Boltzmann transport at a constant relaxation time (r2SCAN's bands fitted to HSE06's, with spin-orbit coupling) gives Mg3ZnSe4 (space group P-43m) (temperature: 900, bands: hse06, doping: 19) a thermoelectric power from the band structure alone for 10¹⁹ electrons/cm³ at 900 K of -236 μV/K, an electron conductivity effective mass at 900 K and a carrier concentration of 10¹⁹ cm⁻³ of 0.22 m_0, an n-type complexity factor Nv*K* at 900 K and n = 10¹⁹ cm⁻³ of 0.9, a peak thermoelectric power factor (PF) for electrons at 900 K with a constant relaxation time of 10 fs of 8.7 μW/(cm K²), a maximum n-type power factor along the best axis at 900 K (τ = 10 fs) of 8.7 μW/(cm K²) and a ratio of the maximum n-type power factor along the best axis to the worst-axis power factor at the same carrier concentration and 900 K of 1.0.

Boltzmann transport at a constant relaxation time (r2SCAN's bands fitted to HSE06's, with spin-orbit coupling) gives CaMg₅Sb₄ (space group P3̄m1) (temperature: 900, bands: hse06, doping: 19) a thermoelectric power from the band structure alone for 10¹⁹ electrons/cm³ at 900 K of -416 μV/K, an electron conductivity effective mass at 900 K and a carrier concentration of 10¹⁹ cm⁻³ of 0.34 m_0, an n-type complexity factor Nv*K* at 900 K and n = 10¹⁹ cm⁻³ of 4.5, a peak thermoelectric power factor (PF) for electrons at 900 K with a constant relaxation time of 10 fs of 47.6 μW/(cm K²), a maximum n-type power factor along the best axis at 900 K (τ = 10 fs) of 68.7 μW/(cm K²) and a ratio of the maximum n-type power factor along the best axis to the worst-axis power factor at the same carrier concentration and 900 K of 12.4.

Boltzmann transport at a constant relaxation time (r2SCAN's bands fitted to HSE06's, with spin-orbit coupling) predicts that AuCsSe₂Zn (space group Cmme) (temperature: 900, bands: hse06, doping: 19) has a thermoelectric power from the band structure alone for 10¹⁹ electrons/cm³ at 900 K of -455 μV/K, an electron conductivity effective mass at 900 K and a carrier concentration of 10¹⁹ cm⁻³ of 0.49 m_0, an n-type complexity factor Nv*K* at 900 K and n = 10¹⁹ cm⁻³ of 3.6, a peak thermoelectric power factor (PF) for electrons at 900 K with a constant relaxation time of 10 fs of 59.8 μW/(cm K²), a maximum n-type power factor along the best axis at 900 K (τ = 10 fs) of 77.2 μW/(cm K²) and a ratio of the maximum n-type power factor along the best axis to the worst-axis power factor at the same carrier concentration and 900 K of 2.7.

Boltzmann transport at a constant relaxation time (r2SCAN's bands fitted to HSE06's, with spin-orbit coupling) predicts that Cu₂S₅Sr₂Zr (space group C2/m) (temperature: 900, bands: hse06, doping: 19) has a thermoelectric power from the band structure alone for 10¹⁹ electrons/cm³ at 900 K of -427 μV/K, an electron conductivity effective mass at 900 K and a carrier concentration of 10¹⁹ cm⁻³ of 0.76 m_0, an n-type complexity factor Nv*K* at 900 K and n = 10¹⁹ cm⁻³ of 1.4, a peak thermoelectric power factor (PF) for electrons at 900 K with a constant relaxation time of 10 fs of 24.3 μW/(cm K²), a maximum n-type power factor along the best axis at 900 K (τ = 10 fs) of 72.1 μW/(cm K²) and a ratio of the maximum n-type power factor along the best axis to the worst-axis power factor at the same carrier concentration and 900 K of 107.3.

Boltzmann transport at a constant relaxation time (r2SCAN's bands fitted to HSE06's, with spin-orbit coupling) gives As₄PbSiZn₂ (space group I4̄) (temperature: 900, bands: hse06, doping: 19) a thermoelectric power from the band structure alone for 10¹⁹ electrons/cm³ at 900 K of -337 μV/K, an electron conductivity effective mass at 900 K and a carrier concentration of 10¹⁹ cm⁻³ of 0.23 m_0, an n-type complexity factor Nv*K* at 900 K and n = 10¹⁹ cm⁻³ of 2.9, a peak thermoelectric power factor (PF) for electrons at 900 K with a constant relaxation time of 10 fs of 31.4 μW/(cm K²), a maximum n-type power factor along the best axis at 900 K (τ = 10 fs) of 37.3 μW/(cm K²) and a ratio of the maximum n-type power factor along the best axis to the worst-axis power factor at the same carrier concentration and 900 K of 2.2.

Boltzmann transport at a constant relaxation time (r2SCAN's bands fitted to HSE06's, with spin-orbit coupling) predicts that BeMgP₄Si₂ (space group I4̄) (temperature: 900, bands: hse06, doping: 19) has a thermoelectric power from the band structure alone for 10¹⁹ electrons/cm³ at 900 K of -380 μV/K, an electron conductivity effective mass at 900 K and a carrier concentration of 10¹⁹ cm⁻³ of 0.41 m_0, an n-type complexity factor Nv*K* at 900 K and n = 10¹⁹ cm⁻³ of 1.9, a peak thermoelectric power factor (PF) for electrons at 900 K with a constant relaxation time of 10 fs of 48.5 μW/(cm K²), a maximum n-type power factor along the best axis at 900 K (τ = 10 fs) of 53.1 μW/(cm K²) and a ratio of the maximum n-type power factor along the best axis to the worst-axis power factor at the same carrier concentration and 900 K of 1.4.

Boltzmann transport at a constant relaxation time (r2SCAN's bands fitted to HSE06's, with spin-orbit coupling) gives CuSe₇SnY₃ (space group P6₃) (temperature: 900, bands: hse06, doping: 19) a thermoelectric power from the band structure alone for 10¹⁹ electrons/cm³ at 900 K of -444 μV/K, an electron conductivity effective mass at 900 K and a carrier concentration of 10¹⁹ cm⁻³ of 0.72 m_0, an n-type complexity factor Nv*K* at 900 K and n = 10¹⁹ cm⁻³ of 1.8, a peak thermoelectric power factor (PF) for electrons at 900 K with a constant relaxation time of 10 fs of 27.9 μW/(cm K²), a maximum n-type power factor along the best axis at 900 K (τ = 10 fs) of 69.4 μW/(cm K²) and a ratio of the maximum n-type power factor along the best axis to the worst-axis power factor at the same carrier concentration and 900 K of 9.6.

Boltzmann transport at a constant relaxation time (r2SCAN's bands fitted to HSE06's, with spin-orbit coupling) gives tetragonal lithium metaborate (temperature: 900, bands: hse06, doping: 19) a thermoelectric power from the band structure alone for 10¹⁹ electrons/cm³ at 900 K of -356 μV/K, an electron conductivity effective mass at 900 K and a carrier concentration of 10¹⁹ cm⁻³ of 0.54 m_0, an n-type complexity factor Nv*K* at 900 K and n = 10¹⁹ cm⁻³ of 1.0, a peak thermoelectric power factor (PF) for electrons at 900 K with a constant relaxation time of 10 fs of 15.7 μW/(cm K²), a maximum n-type power factor along the best axis at 900 K (τ = 10 fs) of 17.9 μW/(cm K²) and a ratio of the maximum n-type power factor along the best axis to the worst-axis power factor at the same carrier concentration and 900 K of 1.2.